Computed values

With HSE06 on r2SCAN+rVV10 geometries, we obtain for a freestanding (100)-oriented tetragonal ZrO2 (P42/nmc) thin film with a thickness of 4 cation layers (hkl relative to a 3.6 Å × 3.6 Å × 5.2 Å cell, unpassivated) (remark: not checked against measurements; the film left that phase as it relaxed, and what it became depends on the search) an excess energy per surface area (mean of both faces, relative to the crystal) of 1.074 J/m², an energy relative to the bulk monoclinic (P21/c) phase of 722.1 meV per cation and a magnitude of the difference between its faces' vacuum levels of 0.00 eV.
With LAK on r2SCAN geometries, we obtain for an O atom (neighbours In at 2.11 Å (which has 4 O), In at 2.17 Å (5 O), In at 2.21 Å (6 O), In at 2.53 Å (4 O); 3.21 Å from the defect) at an O vacancy (charge +1; the missing O was bonded to 3 In and 1 Zn; nearest metals In at 2.1 Å, In at 2.5 Å, Zn at 2.6 Å, In at 2.9 Å and Zn at 3.4 Å) in amorphous In-Zn-O with In:Zn = 1:1 (remark: a learned potential made the glass; it may ionize in a larger cell; this form is never the stable one in HSE06) a net s spin on the atom (in its PAW sphere) of 0.011 electrons and a net p spin on the atom (in its PAW sphere) of 0.061 electrons.
With HSE06-D3(BJ)//r2SCAN+rVV10, we obtain for the reaction BCl3 → BCl2* + Cl* (dissociative adsorption) on amorphous InGaZnO4 with no terminating surface groups (computational cell spanning 1.16 nm^2) (remark: not checked against measurements; one patch of a glass that a learned potential made) a reaction energy (from the separated reactants to the product) of -3.21 eV and a reaction energy (from the separated reactants to the product, at the best site found) of -3.39 eV.
With r²SCAN, we obtain for an interstitial F atom (F_{i}) in zinc-blende gallium(III) arsenide (ground-state configuration along the migration path) (remark: this method missed its lab check) a relaxation volume (charge -1, Fermi level at the valence band top) of 5.3 Å³ and a relaxation volume (charge -1, Fermi level at the conduction band bottom) of -12.5 Å³.
With GGA-PBEsol, we obtain for S substituting for Co at the Σ3 (112)[1-10] symmetric tilt grain boundary in fluorite CoSi2 (one solute atom per 1.04 nm²) (remark: not checked against measurements; the fracture surfaces are metastable) a Rice-Wang change in the work of separation per solute atom (negative if embrittling) (solute at its most stable site on either fracture surface) of -2.98 eV.
Calculations on the gas-phase dissociative ionization e⁻ + BH(NH2) → BH⁺ + NH2 + 2 e⁻ with ωB97M-V//ωB97X-D3(BJ) (remark: not checked against measurements) yield a thermochemical threshold energy at 0 K of 14.75 eV.
Calculations on a C atom (in C2F3O2; bonded to 3 F and C) of the adsorbed product of the step OH* + CF3COOH → O2CCF3* + H2O on hydroxylated anatase TiO2(001), with 4.7 terminal OH per nm² (coverage 0.78 per nm²) with PBEsol ΔSCF on r2SCAN+rVV10 geometries (remark: not checked against measurements; the real surface's full reconstruction is left out; the product may have lower forms) yield a core-level C 1s binding-energy shift (relative to C bonded to 3 F and C in gaseous CF3COOH) of -1.56 eV.
With ωB97X-D3(BJ), we obtain for the vapor-phase conversion of SnCl2 and SiH3 into SnCl and SiH3Cl by an abstraction mechanism a reaction entropy at 298 K and 1 bar of -17.6 J/(mol K) and a zero-point contribution to the reaction enthalpy of 10.4 kJ/mol.
Calculations on the etch step (*Ge)2SiCl2 + Cl(g) → (*Ge)SiCl3 + *Ge• (Cl• breaking the Si-Ge back bond, from the Si side; once the site has reacted with 1 Cl2; Ge in place of two of the site's Si neighbours) on Si(100)-(2×1):Cl with one Cl on each dimer atom (in-plane supercell area: 1.18 nm2) with r2SCAN+rVV10 (remark: not checked against measurements; includes the strain of a crowded layer; without the halogen atom's spin-orbit coupling) yield an adsorption energy before reaction (negative if bound) of -0.38 eV.
Calculations on the Ni vacancy (V_{Ni}) in orthorhombic nickel monosilicide (space group Pnma) with PBEsol + defect scattering theory (remark: not checked against measurements) yield a residual resistivity in the dilute limit (averaged over directions) of 10.7 μΩ cm per at.%.
With r2SCAN+rVV10, we obtain for Gd-doped monoclinic ZrO2 (P21/c) with Gd on 6.25% of cation sites and charge-compensating vacancies on 1.56% of O sites (in-plane lattice fixed to the polar phase's (001) plane at +3% biaxial strain, most stable orientation of this phase, one Zr30Gd2O63 special quasirandom structure) a mean Born effective charge of Gd of 3.97 e, a mean Born effective charge of Zr of 5.26 e and a mean Born effective charge of O of -2.63 e.
With optB88-vdW//rev-vdW-DF2, we obtain for the reaction NH3* + F* → NH2* + HF* on Ru(0001) precovered with 5.9 N per nm² (periodic surface cell of 1.02 square nanometres) (remark: not checked against measurements) a reaction energy (each species adsorbed separately) of 0.79 eV.